DFT results

At the HISS level, a V_O defect in the vicinity of the interface between a-Al2O3 and the (11-20) surface of ZnO (site in the amorphous Al2O3 film, 3.5 Å off interface 2, CN = 3 (Al)) (remark: one site in one model; one charge is only metastable; not converged with the cell's size; the same calculation in HSE06 missed its lab check) shows an ε(+1/0) − E_VBM, ZnO of 3.98 eV.